* CoOsTaO6 (P42nm), transition: Curie: r2SCAN linear response, mean field MFA Curie temperature from linear-response J_ij 475 K
* MoFeCl6 (Cc, #9), transition: Curie: PBE+U linear response, mean field MFA Curie temperature from linear-response J_ij 269 K
* Co5Mn2Sb (P4/mmm, #123), transition: Curie: PBE linear response, mean field MFA Curie temperature from linear-response J_ij 1399 K
* Fe4NiP (P-3m1), transition: Curie: r2SCAN linear response MFA Curie temperature from linear-response J_ij 1825 K, linear-response Curie–Weiss temperature Θ_CW 1713 K, linear-response magnon bandwidth W 812 meV, linear-response spin-wave stiffness constant 423 meV Å²